{"compound": "S₃Se₂TeZn₆", "space_group": "R3m", "method": "PBEsol+D3(BJ)", "calculated band gap [eV]": 0.42}
{"compound": "LaCoPtSi2", "space_group": "P4/nmm", "system": "on the lattice of LaIrPtSi2", "method": "HSE03", "calculated band gap [eV]": 0.00}
{"compound": "LiBaCoH6", "space_group": "F-43m", "method": "DFT-PBEsol", "calculated band gap [eV]": 1.86}
{"compound": "ordered Sc₀.₅Ga₀.₅N", "space_group": "Cm", "method": "LAK", "calculated band gap [eV]": 1.52}